MgMnO2 (R-3m, rhombohedral) by DFT (PBE) => ΔHf -1.95 eV per atom
Ca5Ge3H (I4/mcm, tetragonal) by DFT (PBE) => ΔHf -0.64 eV per atom